Within DFT (LDA), NaAgLiRhH6 in F-43m, no. 216 (remark: doubtful: the cell and its end members may not have kept one structure) is found to have an energy of mixing ΔE_mix (reference states: Na2LiRhH6 and Ag2LiRhH6, both in space group Fm-3m) of -11.45 meV atom⁻¹.
YInS3 in Cmc21 (on the lattice of ScInS3) was studied in r2SCAN+D3(BJ), where its average nearest-neighbor distance equals 2.468 Å and its ⟨d⟩ from the Y site to its 6 NNs equals 2.681 Å.